Simulation summary

[PET-OMat-S (machine-learned potential)] CuRu (Pm-3m), lattice fixed to that of TiRu: G_VRH = 33.60 GPa, E_Hill = 90.79 GPa, c11 = 104.6 GPa, c12 = 100.1 GPa, c44 = 101.6 GPa, ν_VRH = 0.351
[PET-OMAD-S (machine-learned potential)] InAl2P3 (I-4m2): G_VRH = 36.14 GPa, E_Hill = 93.68 GPa, c11 = 134.6 GPa, c12 = 36.42 GPa, c13 = 59.98 GPa, c33 = 107.2 GPa
[PET-OMat-S (machine-learned potential)] Mg2HgTe3 (Imm2): G_VRH = 11.22 GPa, E_Hill = 30.36 GPa, ν_VRH = 0.353, polycrystalline longitudinal elastic wave velocity vl = 3.159 km/s, shear sound speed (polycrystalline) = 1.504 km/s, Debye temperature ΘD from the average sound velocity = 153.6 K
[MACE-MPA-0 (machine-learned potential)] Ag3In3Sb2 (Pmm2): G_VRH = 9.03 GPa, E_Hill = 25.17 GPa, ν_VRH = 0.394, polycrystalline longitudinal elastic wave velocity vl = 2.687 km/s, shear sound speed (polycrystalline) = 1.126 km/s, Debye temperature ΘD from the average sound velocity = 127.1 K
[MACE-MPA-0 (machine-learned potential)] Th2CoN3 (Immm): G_VRH = 78.52 GPa, E_Hill = 206.4 GPa, highest Γ-point phonon frequency of the simulation cell = 527.2 cm-1, ν_VRH = 0.314, polycrystalline longitudinal elastic wave velocity vl = 5.136 km/s, shear sound speed (polycrystalline) = 2.674 km/s
[SevenNet-0 (machine-learned potential)] Ta2AgCu3 (P3m1): G_VRH = 23.27 GPa, E_Hill = 65.94 GPa, c11 = 177.5 GPa, c12 = 162.9 GPa, c13 = 79.30 GPa, c33 = 196.7 GPa
[PET-OMat-S (machine-learned potential)] MnCo7 (P4/mmm): G_VRH = 81.35 GPa, E_Hill = 198.6 GPa, c11 = 179.9 GPa, c12 = 98.42 GPa, c13 = 84.58 GPa, c33 = 172.6 GPa
[PBE] ordered Mg0.5Zn0.5O (R-3m): G_VRH = 72.23 GPa, E_Hill = 187.2 GPa, energy relative to the Cm phase = 32.80 meV per atom
[GFN1-xTB (tight binding)] zinc blende Si0.5Ge0.5 (F-43m): G_VRH = 39.01 GPa, E_Hill = 100.0 GPa, energy relative to the Imm2 phase = 8.85 meV per atom
[PET-OMat-S (machine-learned potential)] GeSi3C3Sn (P3m1): G_VRH = 79.41 GPa, E_Hill = 198.0 GPa, c11 = 220.0 GPa, c12 = 69.61 GPa, c13 = 76.50 GPa, c33 = 299.1 GPa
[GFN1-xTB (tight binding)] SnGe7Si4 (P3m1): G_VRH = 26.49 GPa, E_Hill = 70.52 GPa, c11 = 103.2 GPa, c12 = 56.96 GPa, c13 = 42.85 GPa, c33 = 136.0 GPa
[PET-OMAD-S (machine-learned potential)] ordered In0.5Ga0.5S (Pmn21): G_VRH = 22.44 GPa, E_Hill = 54.55 GPa, ν_VRH = 0.215, polycrystalline longitudinal elastic wave velocity vl = 3.586 km/s, shear sound speed (polycrystalline) = 2.160 km/s, Debye temperature ΘD from the average sound velocity = 255.9 K
[PET-OMat-S (machine-learned potential)] Mg3SeTe2 (P-3m1): G_VRH = 32.94 GPa, E_Hill = 81.11 GPa, c11 = 93.26 GPa, c12 = 27.85 GPa, c13 = 29.16 GPa, c33 = 93.78 GPa
[PET-MAD-S 1.6+D3(BJ) (machine-learned potential)] BP (R-3m): G_VRH = 156.1 GPa, E_Hill = 357.8 GPa, c11 = 402.4 GPa, c12 = 68.79 GPa, c13 = 40.00 GPa, c33 = 414.3 GPa [lab value: BP (F-43m): shear modulus 136 GPa, Young's modulus 324 GPa]
[PBE] zinc-blende MgSe (F-43m): G_VRH = 16.20 GPa, E_Hill = 43.44 GPa, ν_VRH = 0.341, polycrystalline longitudinal elastic wave velocity vl = 4.584 km/s, shear sound speed (polycrystalline) = 2.254 km/s, Debye temperature ΘD from the average sound velocity = 251.5 K
[PET-OMat-S (machine-learned potential)] RuCo2Si6 (Immm): G_VRH = 39.33 GPa, E_Hill = 109.6 GPa, ν_VRH = 0.393, polycrystalline longitudinal elastic wave velocity vl = 6.551 km/s, shear sound speed (polycrystalline) = 2.752 km/s, Debye temperature ΘD from the average sound velocity = 386.6 K